r2SCAN+rVV10 run on C16H13IN2O [P-1, No. 2] finished: valence-band separation E_v1 − E_v2 = 0.00 eV